compound; symmetry; theory; remark; formation energy [eV/atom]
Ga2CuIn intermetallic; No. 123; TPSS; doubtful: it includes the strain energy of another functional's geometry; 0.1
LiDy4MnCd2 intermetallic; No. 166; SevenNet-l3i5 (machine-learned potential); -; -0.1
niobium zirconium titanium silicide NbZrTi2Si8; No. 38; DFT-r2SCAN; -; -0.5
GeAs2S2Te2; No. 119; DFT-PBEsol; -; 0.1
gallium scandium indium nitride Ga3Sc2InN6; No. 156; DFT-PBE; -; -0.5
InAlAsSb; No. 25; MACE-MPA-0 (machine-learned potential); -; -0.2
platinum palladium nickel silicide PtPdNi2Si4; No. 6; DFT-PBE; doubtful: it includes the strain energy of another functional's geometry; -0.5
holmium vanadium rhodium boride Ho3V4RhB2; No. 127; DFT-PBE; -; 0.0